Formula  Symmetry  Functional  Result
tetragonal GaSi₇Ti₄  I4̄m2  r2SCAN  theoretical density 4.41 g/cm^3; formation energy ΔEcp relative to the most competing phases -2 meV per atom; cohesive energy 5.07 eV per atom; D(EF) 0.26 per eV per atom
tetragonal Be₂MoTa₂  P4/mbm  r2SCAN  theoretical density 11.77 g/cm^3; formation energy ΔEcp relative to the most competing phases -21 meV per atom; cohesive energy 6.07 eV per atom; D(EF) 0.46 per eV per atom
pyrochlore Ir₂O₇Y₂  -  r2SCAN  theoretical density 8.52 g/cm^3; formation energy ΔEcp relative to the most competing phases -26 meV per atom; cohesive energy 6.14 eV per atom; D(EF) 0.24 per eV per atom
ScZr3C3O  Amm2  r2SCAN  theoretical density 6.06 g/cm^3; formation energy ΔEcp relative to the most competing phases 44 meV per atom; cohesive energy 7.39 eV per atom; D(EF) 0.21 per eV per atom
PdHg8As15  P1  r2SCAN+rVV10  theoretical density 7.88 g/cm^3; cohesive energy 2.30 eV per atom; D(EF) 0.27 per eV per atom
AgCd2InSe4  I-42m  r2SCAN  theoretical density 5.57 g/cm^3; formation energy ΔEcp relative to the most competing phases 1 meV per atom; cohesive energy 2.84 eV per atom
tetragonal In₅LaPd  P4/mmm  r2SCAN  theoretical density 7.87 g/cm^3; formation energy ΔEcp relative to the most competing phases -5 meV per atom; cohesive energy 3.43 eV per atom; D(EF) 0.41 per eV per atom
tetragonal AgAlSe₄Zn₂  I4̄  r2SCAN+rVV10  theoretical density 5.17 g/cm^3; formation energy ΔEcp relative to the most competing phases 20 meV per atom; cohesive energy 3.39 eV per atom
Zr3TiSn4O12  Pm  r2SCAN  theoretical density 5.78 g/cm^3; formation energy ΔEcp relative to the most competing phases 141 meV per atom; cohesive energy 6.05 eV per atom
rhombohedral Hf₃MgN₄  R3̄m  r2SCAN  theoretical density 11.22 g/cm^3; formation energy ΔEcp relative to the most competing phases 52 meV per atom; cohesive energy 6.77 eV per atom; D(EF) 0.20 per eV per atom
monoclinic Ag₂Cl₄I  C2/m  r2SCAN+D4  theoretical density 4.07 g/cm^3; formation energy ΔEcp relative to the most competing phases 54 meV per atom; D(EF) 0.62 per eV per atom
orthorhombic Al₄₀BiO₉₆Sc₂₃  C222  r2SCAN  theoretical density 4.00 g/cm^3; formation energy ΔEcp relative to the most competing phases 31 meV per atom; cohesive energy 6.64 eV per atom
orthorhombic PbPd₄Sb₃  Imm2  r2SCAN  theoretical density 9.89 g/cm^3; formation energy ΔEcp relative to the most competing phases -13 meV per atom; cohesive energy 3.77 eV per atom; D(EF) 0.36 per eV per atom
monoclinic ordered Mg₀.₈Zn₀.₂O  C2/m  r2SCAN+rVV10  theoretical density 4.33 g/cm^3; formation energy ΔEcp relative to the most competing phases 14 meV per atom; cohesive energy 5.06 eV per atom
monoclinic HfO₆Ti₂  C2/m  r2SCAN  theoretical density 5.95 g/cm^3; formation energy ΔEcp relative to the most competing phases 62 meV per atom; cohesive energy 7.06 eV per atom
Cd2UO5  C2/c  r2SCAN  theoretical density 7.70 g/cm^3; formation energy ΔEcp relative to the most competing phases 22 meV per atom; cohesive energy 5.01 eV per atom